First-principles data

Q: What does rVV10 give for C22H12N2O2S (space group P-1) (at 2 GPa)?
A: The distance from O to its farthest first-shell neighbor is 1.461 Å and the volume change is -9.462 %.